At the r2SCAN meta-GGA level, Zn2CdSe2Te [Cmc21] shows a computed direct band gap of 1.528 eV. According to SOGGA, strontium mononitride [C2/m] has an average DOS within approximately ±0.4 eV of the Fermi level of 0.481 states/eV per atom. At the HSE06 hybrid DFT level, SrIrGe2 [R-3m] (+1.5% biaxial strain in the (0001) plane) shows an average DOS within approximately ±0.2 eV of the Fermi level of 0.546 states/eV per atom, a mean Fermi speed of 4.574 10⁵ m/s, a strain energy per atom of 6.392 meV per atom and a mean in-plane normal stress in the tension-positive convention of 3.024 GPa. At the DFT (PBEsol) level, Al4 In1 P5 [R3m] shows an elastic modulus C13 of 45.06 GPa, an elastic modulus C33 of 158.1 GPa, an elastic modulus C44 of 36.97 GPa, a νH of 0.280, a Vickers hardness HV from an empirical formula of 6.387 GPa and a longitudinal sound speed in the polycrystalline material of 6.875 km s⁻¹. At the MACE-MPA-0 (machine-learned potential) level, O4 Sn3 Sr1 [P-62c] shows a mean atomic volume of 19 Å^3/atom. At the r²SCAN+D3(BJ)-ATM level, P4 Si1 Sn1 Zn2 [I-4] shows an average electron effective mass of 0.40 m0. According to DFT (PBEsol), NaCd2InSe3S [Cm] (on the lattice of NaCd2GaSe3S) (remark: doubtful) has a static dielectric constant ε0 of 9. According to r2SCAN meta-GGA, baria [P6_3mc] has a min. optical phonon freq. at Γ (imag. as negative) of 42.17 1/cm, a one-third of the trace of the high-frequency dielectric tensor of 3.626, a direction-averaged n(0) of 1.904 and an optical birefringence (extraordinary minus ordinary) of 0.029. When BaO (Fm-3m) is measured, the electronic permittivity is 4 (square of refractive index) and the refractive index is 1.98 (at 589 nm, made by fusion). At the SCAN level, C1 O1 Ti2 [P-3m1] shows an average DOS within approximately ±0.4 eV of the Fermi level of 0.484 states/eV per atom. According to HSE12s, Bi1 Ga1 In1 P1 [P3m1] has a min. optical phonon freq. at Γ (imag. as negative) of 41.33 1/cm. At the MACE-MPA-0+D3(BJ) (machine-learned potential) level, Mg2Cd5Te7 [R3m] shows a bulk modulus B0 of 39 GPa. According to DFT (PBEsol), Cu2 O2 Pb1 [C2/c] (remark: doubtful) has a mean phonon thermal conductivity κph at a temperature of 300 K of 2.220 W/(m K) and an average lattice thermal conductivity of the isotopically pure crystal at 300 K of 2.229 W/(m K). According to PET-MAD-S 1.6 (machine-learned potential), Fr1 Li3 S2 [P-3m1] has an elastic modulus C44 of 4.98 GPa, a νH of 0.315, a longitudinal sound speed in the polycrystalline material of 2.100 km s⁻¹, a transverse sound velocity vt of the polycrystalline aggregate of 1.093 km s⁻¹ and a θD from the mean sound velocity of 113.1 K. According to HSE06 hybrid DFT, Cu1 Fe3 [I4/mmm] has a computed band gap Eg of 0.0 eV. According to r²SCAN+rVV10, Mo1 Te4 W1 [P-3m1] (periodic 2/2 multilayer) has a mean phonon thermal conductivity κph at a temperature of 300 K of 17.85 W/(m K), a lattice thermal conductivity perpendicular to the c axis at 300 K of 26.21 W/(m K) and an average lattice thermal conductivity of the isotopically pure crystal at 300 K of 18.75 W/(m K). According to DD-r²SCANH, Ag2 K1 O4 V1 [I-42m] (at 2.5 GPa) has a computed direct band gap of 3.096 eV. At the DFT (PBEsol) level, Ag1 P1 S1 [Pnma] (biaxial ε∥ = -1.2%, (001) plane) shows a mean atomic volume of 20 Å^3/atom. At the r2SCAN meta-GGA level, Br2 I1 Sc1 [Cmcm] shows a mean atomic volume of 34 Å^3/atom. At the r²SCAN+D3(BJ)-ATM level, Li4 S1 Te3 [P1] shows a hole conductivity effective mass (directional harmonic mean) of 0.753 m0. At the DFT (PBEsol) level, Cs1 Pb1 Se3 [P-1] (remark: doubtful) shows a hole conductivity effective mass (directional harmonic mean) of 0.379 m0. According to DFT (PBEsol), Ba1 Ga2 In2 [I4/mmm] (biaxial ε∥ = +1.2%, (110) plane) has a min. optical phonon freq. at Γ (imag. as negative) of 45.83 1/cm. At the DFT (PBEsol) level, Co5 Ir1 Nb2 [Amm2] shows a bulk modulus B0 of 275 GPa. At the HSE06 hybrid DFT level, Al1 Nb2 W3 [P4/mmm] shows a bulk modulus B0 of 235 GPa. At the DFT (PBEsol) level, Cd3 Hg2 Se3 Te2 [Cm] shows a unit-cell parameter a of 22.98 Å, a lattice constant b of 4.431 Å, a unit-cell edge length c of 6.245 Å, a crystal density of 6.675 g/cm^3, a ⟨dNN⟩ of 2.673 Å and an angle between the a and c axes of the conventional cell of 105.7 deg. According to SevenNet-l3i5 (machine-learned potential), P4 Sb1 Y5 [Immm] (remark: without LO-TO splitting) has a highest-frequency Γ mode without LO–TO splitting of 264 1/cm. According to DFT (PBEsol), MgCu2GeTe3Se [Cm] has a mean atomic volume of 26 Å^3/atom. According to r2SCAN meta-GGA, Ba1 Ge2 Ni1 Sn1 [I4mm] has an average DOS within approximately ±0.2 eV of the Fermi level of 0.396 states/eV per atom, an orientationally averaged unscreened plasma frequency of 4.777 eV, an in-plane Drude plasma frequency of 5.169 eV, an intraband plasma energy for polarisation parallel to the c axis of 3.875 eV, a ρ × λ (directional average) of 16.03 10⁻¹⁶ Ω m² and a basal-plane ρλ of 13.94 10⁻¹⁶ Ω m². At the r2SCAN meta-GGA level, Mg2 S1 Se2 Zn1 [Imm2] shows a unit-cell parameter a of 4.051 Å, a lattice constant b of 12.29 Å, a unit-cell edge length c of 5.751 Å, a crystal density of 3.527 g/cm^3, a ⟨dNN⟩ of 2.434 Å and an average distance d_avg from Mg to the 4 nearest atoms of 2.531 Å. According to DFT (PBEsol), KIrSe2 [P-3m1] (remark: doubtful) has a one-third of the trace of the high-frequency dielectric tensor of 10.41 and a direction-averaged n(0) of 3.227. According to PET-MAD-S 1.6 (machine-learned potential), CdHgZn6S8 [P3m1] has a mean atomic volume of 21 Å^3/atom. At the DFT (PBEsol) level, Ni1 O16 V4 Zn5 [C2/m] shows a hole conductivity effective mass (directional harmonic mean) of 4.379 m0, an arithmetic mean of the Voigt and Reuss shear moduli of 52.87 GPa, a Young's modulus E in the Hill approximation of 139.8 GPa, a maximum zone-centre phonon frequency ω_max of the modelled cell of 871.6 1/cm, a max. atomic spin moment ms of 1.492 μB and an alloy formation enthalpy from the Cmce parent compounds Zn3V2O8 and Ni3V2O8 of 2.180 meV per atom. At the DD-RSH-CAM+SOC level, H6 Na1 Ru1 Y1 [F-43m] shows a computed direct band gap of 5.026 eV.